DFT results

r²SCAN predicts that Na3LiTh2S6 (C2/m, #12) has a Th quadrupolar coupling constant CQ (absolute value) of 778 MHz and a highest NQR transition frequency for Th of 233 MHz.